Simulation summary

r2SCAN+rVV10 run on H-terminated Si0.5Ge0.5(100)-(2×1) (one H per dimer atom), reaction Ru(dmbd)(CO)3 → Ru(dmbd)(CO)2* + CO (Ru(dmbd)(CO)3 = tricarbonyl(2,3-dimethylbutadiene)ruthenium), A = 1.22 nm² per cell (remark: one random arrangement of the alloy) finished: d_TS(Ru–C) of the bond cleaved in the reaction = 2.59 angstrom, lower bound on the saddle-point imaginary frequency = 90 cm-1